HfSi$_2$N$_4$ [Cc, monoclinic] (-2.4% uniaxial deformation along [100]) was studied in PBE0@PBE, where its theoretical E$_{gap}$ equals 3.84 eV.

ordered Ga$_{0.5}$Al$_{0.5}$Sb [Cm, monoclinic] (+1.6% uniaxial deformation along [001]) was studied in PET-OMAD-S (machine-learned potential), where its ΔE vs. the undeformed cell equals 1.403 meV per atom and its uniaxial tensile stress (negative in compression) equals 0.989 GPa.

TiTaW2Mo4 [P4/mmm] (+1.5% biaxial strain in the (001) plane) was studied in EAM (force field), where its ΔE vs. the undeformed cell equals 8.958 meV per atom and its average in-plane stress (tensile positive) equals 5.818 GPa.

ordered Zr$_{0.5}$Ti$_{0.5}$N [C2/m, monoclinic] was studied in r2SCAN, where its shortest distance between titanium and a neighbouring atom equals 2.128 angstrom.

NbMo$_3$O$_8$ [C2/m, monoclinic] was studied in PBEsol (remark: doubtful: the average over energy may be far from the value at the Fermi level itself, and can even change the other way), where its density of states N(E) averaged over approximately E$_F$ ± 0.4 eV equals 0.418 states/eV per atom.

HfZr5N6 [C2/m] was studied in PBEsol, where its cell volume per atom equals 11.7 Å³ per atom.

3C-carborundum [F-43m, cubic] (+1.2% uniaxial deformation along [001]) was studied in GW (G0W0@PBE), where its theoretical lowest direct bandgap equals 5.591 eV. When unstrained SiC (cubic, F-43m) is measured, the smallest direct gap is 6.0 eV (300 K).

Within PBE+D3(BJ), ordered MoS$_{0.75}$Se$_{1.25}$ [P3m1, trigonal] (10% unlike-species pairs, P3m1 ordering) is found to have a ρ of 6.449 g/cm^3, a nearest-neighbor distance averaged over all atoms of 2.475 angstrom, a unit-cell parameter a of 3.227 angstrom and a lattice constant c of 24.98 angstrom.